First-principles data

Within TASK on r²SCAN geometries, AlSb:C (F-43m, N_C = 2.7×10²⁰ cm⁻³, 1.56% of Al sites) (periodic array of neutral dopants, at the undoped r2SCAN+rVV10 lattice, no spin-orbit coupling) (remark: not checked against measurements) is found to have a calculated mean energy of the in-gap dopant band (minority spin, VBM = 0) of 1.08 eV, a calculated lower edge of the spin-down (minority) in-gap impurity band relative to E_V of 0.79 eV, a calculated E_top − E_VBM of the minority-spin in-gap impurity band of 1.15 eV, an occupancy of the minority-spin in-gap impurity band of 6 %, an in-gap IB weight on C (minority spin, ↓) of 17 % and a contribution of the atoms neighboring C to the minority-spin in-gap impurity band of 50 %.

SiC (polytype 4H, P63mc) with 7.6×10²⁰ cm⁻³ of Zn impurities at 1.56% occupancy of the Si sublattice (periodic array of neutral dopants, site beside 4 C (hexagonal), at the undoped r2SCAN lattice, site symmetry 3m, no spin-orbit coupling) was studied in LAK on r²SCAN geometries (remark: not checked against measurements; another form is close in energy, and other methods may prefer it; the valence band edge is ill-defined), where its calculated mean energy of the in-gap dopant band (minority spin, VBM = 0) equals 0.34 eV, its calculated lower edge of the spin-down (minority) in-gap impurity band relative to E_V equals 0.11 eV, its calculated E_top − E_VBM of the minority-spin in-gap impurity band equals 0.59 eV, its occupancy of the minority-spin in-gap impurity band equals 33 %, its in-gap IB weight on Zn (minority spin, ↓) equals 17 % and its contribution of the atoms neighboring Zn to the minority-spin in-gap impurity band equals 38 %.

α-Ga2O3 (R-3c) doped with Ce on 3.12% of the Ga sites (1.3×10²¹ cm⁻³) (periodic array of neutral dopants, at the undoped r2SCAN lattice, no spin-orbit coupling) was studied in LAK on r²SCAN geometries (remark: not checked against measurements; dopant states pin the Fermi level, so the carrier count is an estimate; the valence band edge is ill-defined), where its calculated mean energy of the in-gap dopant band (minority spin, VBM = 0) equals 0.20 eV, its calculated lower edge of the spin-down (minority) in-gap impurity band relative to E_V equals 0.05 eV, its calculated E_top − E_VBM of the minority-spin in-gap impurity band equals 0.29 eV, its occupancy of the minority-spin in-gap impurity band equals 100 %, its in-gap IB weight on Ce (minority spin, ↓) equals 7 % and its contribution of the atoms neighboring Ce to the minority-spin in-gap impurity band equals 47 %.

Within TASK on r²SCAN+rVV10 geometries, 2H-MoSe2 (P63/mmc) substitutionally doped with nitrogen to 3.2×10²⁰ cm⁻³ (1% of the selenium sites) (bulk layered crystal, periodic array of neutral dopants, at the undoped r2SCAN+rVV10 lattice, no spin-orbit coupling) (remark: not checked against measurements; its carriers are neither clearly free nor bound; the valence band edge is ill-defined) is found to have a calculated mean energy of the in-gap dopant band (minority spin, VBM = 0) of 0.16 eV, a calculated lower edge of the spin-down (minority) in-gap impurity band relative to E_V of 0.13 eV, a calculated E_top − E_VBM of the minority-spin in-gap impurity band of 0.21 eV, an occupancy of the minority-spin in-gap impurity band of 7 %, an in-gap IB weight on N (minority spin, ↓) of 11 % and a contribution of the atoms neighboring N to the minority-spin in-gap impurity band of 15 %.

SiGe (F-43m) with Mg on 1.56% of the Ge sites (3.7×10²⁰ cm⁻³) (ordered alloy, periodic array of neutral dopants, at the undoped r2SCAN lattice, no spin-orbit coupling) was studied in TASK on r²SCAN geometries (remark: not checked against measurements; its carriers are neither clearly free nor bound; the valence band edge is ill-defined), where its calculated mean energy of the in-gap dopant band (minority spin, VBM = 0) equals 0.15 eV, its calculated lower edge of the spin-down (minority) in-gap impurity band relative to E_V equals -0.01 eV, its calculated E_top − E_VBM of the minority-spin in-gap impurity band equals 0.32 eV, its occupancy of the minority-spin in-gap impurity band equals 17 %, its in-gap IB weight on Mg (minority spin, ↓) equals 4 % and its contribution of the atoms neighboring Mg to the minority-spin in-gap impurity band equals 28 %.

Within HSE06 on r²SCAN geometries, ZnO (P63mc) with Re on 2.78% of the Zn sites (1.2×10²¹ cm⁻³) (periodic array of neutral dopants, at the undoped r2SCAN lattice, site symmetry 1, no spin-orbit coupling) (remark: not checked against measurements; another form is close in energy, and other methods may prefer it) is found to have a calculated mean energy of the in-gap dopant band (minority spin, VBM = 0) of 1.98 eV, a calculated lower edge of the spin-down (minority) in-gap impurity band relative to E_V of 1.64 eV, a calculated E_top − E_VBM of the minority-spin in-gap impurity band of 2.11 eV, an occupancy of the minority-spin in-gap impurity band of 100 %, an in-gap IB weight on Re (minority spin, ↓) of 30 % and a contribution of the atoms neighboring Re to the minority-spin in-gap impurity band of 17 %.

Within HSE06 on r²SCAN geometries, MgZnO2 in space group Pmc2₁ doped to 2.6×10²¹ cm⁻³ with Nb on the Zn sublattice (12.5% of sites) (ordered alloy, periodic array of neutral dopants, at the undoped r2SCAN lattice, site symmetry m, no spin-orbit coupling) (remark: not checked against measurements; the host is distorted throughout the cell; another form is close in energy, and other methods may prefer it) is found to have a calculated mean energy of the in-gap dopant band (minority spin, VBM = 0) of 3.33 eV, a calculated lower edge of the spin-down (minority) in-gap impurity band relative to E_V of 2.74 eV, a calculated E_top − E_VBM of the minority-spin in-gap impurity band of 3.48 eV, an occupancy of the minority-spin in-gap impurity band of 100 %, an in-gap IB weight on Nb (minority spin, ↓) of 3 % and a contribution of the atoms neighboring Nb to the minority-spin in-gap impurity band of 2 %.

Within TASK on r²SCAN geometries, P63mc GaN containing 2.7×10²¹ cm⁻³ of Ca_Ga substitutional defects (6.25% of Ga sites) (periodic array of neutral dopants, at the undoped r2SCAN lattice, no spin-orbit coupling) (remark: not checked against measurements; the valence band edge is ill-defined) is found to have a calculated mean energy of the in-gap dopant band (minority spin, VBM = 0) of 0.32 eV, a calculated lower edge of the spin-down (minority) in-gap impurity band relative to E_V of 0.10 eV, a calculated E_top − E_VBM of the minority-spin in-gap impurity band of 0.49 eV, an occupancy of the minority-spin in-gap impurity band of 50 %, an in-gap IB weight on Ca (minority spin, ↓) of 10 % and a contribution of the atoms neighboring Ca to the minority-spin in-gap impurity band of 70 %.